DFT results

LuSi (Cmcm), 0.2 at.% excess Si / r²SCAN + dilute-defect thermodynamics (remark: this method missed its lab check on diffusion in compounds) / total effective barrier to diffusion via V_Lu in the a direction at 300 °C, formation and migration included: 2.95 eV / E_a = E_f + E_m for diffusion along [100] mediated by Lu antisite-vacancy pairs at 300 °C, effective value: 13.02 eV / Q_eff (E_f + E_m) for diffusion via Lu interstitials, ∥ a, 300 °C: 9.10 eV / Q_eff (E_f + E_m) for diffusion via Si interstitials, ∥ a, 300 °C: 3.43 eV